DFT results

## silicon (Si), Ir interstitial (Ir<sub>i</sub>), charge 0, spin 1/2, about Cs symmetry, nucleus: Si with 4 Si at 2.33 to 2.37 Å, 2.33 Å from the atom with the most spin
HSE06 results
Voronoi spin population of the atom: 0.010 electrons
integrated s spin density inside the atomic PAW sphere: -0.001 electrons
integrated p spin density inside the atomic PAW sphere: -0.005 electrons
N<sub>d</sub>↑ − N<sub>d</sub>↓ in the atom's PAW sphere: 0.004 electrons